InPtRhHf (I-4m2, tetragonal) by r2SCAN -> formation energy from the elements -0.87 eV per atom
PtRh3Mg4 (I4/mmm, tetragonal) by r2SCAN -> formation energy from the elements -0.60 eV per atom
SnCd3Rb2P4 (Cm, monoclinic) by r2SCAN+rVV10 -> formation energy from the elements -0.36 eV per atom
InCs3Se3 (C2/m, monoclinic) by r2SCAN+rVV10 -> formation energy from the elements -1.30 eV per atom